Formula, Symmetry, Case, Theory, Remark, Result, measured
Pd3AgGe, P-1, -, DFT-r2SCAN, -, volume 15.7 Å³ per atom, -
V3Mn2Mg10O15, "Cm, No. 8", -, r²SCAN+U, -, computed least direct gap 2.38 eV, -
AlMn3Th2 (02-21), "R-3m, No. 166", -, DFT-r2SCAN, -, work function 3.58 eV, -
Ge2SeS, Pnma, -, rev-vdW-DF2, -, formation energy -0.26 eV per atom, -
W3Sn2, P-3m1, -, DFT-r2SCAN, -, formation energy 0.07 eV per atom, -
As2Se3, "R-3m, No. 166", -, r²SCAN+rVV10, -, computed band gap 0.57 eV, As2Se3 (amorphous): optical gap 1.8 eV (approximate)
Mg6As, "P4/mmm, No. 123", -, DFT-r2SCAN, -, formation energy -0.11 eV per atom, -
PbBa3Po3Te, "Pm-3m, No. 221", -, r²SCAN+rVV10, -, density 6.64 g/cm³; energy above competing phases 36 meV/atom; cohesive energy 3.95 eV/atom, -
Zr8MnRu3O2, R-3m, "double counting: fixed, bands: r2scan, kelvin: 600", "r²SCAN+DMFT at 600 K with a fixed double counting, paramagnetic", -, "paramagnet's gap by DMFT 0.0 eV; mass enhancement by DMFT 1.19; electronic heat capacity coefficient γ by DMFT, per formula unit 26.4 mJ/(mol K²); lasting local moment by DMFT 0.91 μB; instantaneous local moment by DMFT 2.34 μB", -
NbMn2C2, P-3, -, r²SCAN+rVV10, -, volume 10.9 Å³ per atom, -
TiGe5, "C2/m, No. 12", -, DFT-r2SCAN, -, volume 20.5 Å³ per atom, -
InGaV2O6, Pna21, -, r²SCAN+U, -, largest atomic moment 1.46 μB; magnetisation 0.00 T; lead of parallel spins over the best other order -18 meV per magnetic atom, -
PdCoSr2O4, "Pmn21, No. 31", -, r²SCAN+U, -, net magnetic moment 0.00 μB per atom, -
Cu5O4, Cmmm, -, r²SCAN+U, -, volume 11.2 Å³ per atom, -
CoTa4N2, "Cmcm, No. 63", -, DFT-r2SCAN, -, computed band gap 0.00 eV, -
Ni3Ca6NaO12, "C2, No. 5", -, r²SCAN+U, -, formation energy -2.28 eV per atom, -
scheelite-type VLuO4, "I41/a, No. 88", -, DFT-r2SCAN, -, formation energy -3.23 eV per atom, -
Cr3Ti2HfGe3, "Amm2, No. 38", "double counting: fixed, bands: pbesol, kelvin: 600", "PBEsol+DMFT at 600 K with a fixed double counting, paramagnetic", -, "paramagnet's gap by DMFT 0.0 eV; mass enhancement by DMFT 2.15; electronic heat capacity coefficient γ by DMFT, per formula unit 91.3 mJ/(mol K²); paramagnet's largest lasting local moment along one axis by DMFT 1.30 μB; largest instantaneous local moment along one axis by DMFT 2.36 μB", -
GaInSb4, "Cmc21, No. 36", -, r²SCAN+rVV10, -, density 5.61 g/cm³; energy above competing phases 83 meV/atom; cohesive energy 2.86 eV/atom, -
Ga2Ni4Ca, "P42/mnm, No. 136", -, DFT-r2SCAN, -, net magnetic moment 0.00 μB per atom, -
MoMn2O5, "I41/amd, No. 141", -, r²SCAN+U, -, volume 14.2 Å³ per atom, -
AlMoYC, "P2/c, No. 13", -, DFT-r2SCAN, -, formation energy -0.42 eV per atom, -
Ag2CoGe2Te5, Pca21, -, r²SCAN+rVV10, the magnetic order is undecided, net magnetic moment 0.10 μB per atom, -
MgCr3Te6, P-31m, -, DFT-r2SCAN, -, density 6.16 g/cm³; energy above competing phases 104 meV/atom; cohesive energy 3.03 eV/atom; states at Fermi level 0.40 per eV per atom, -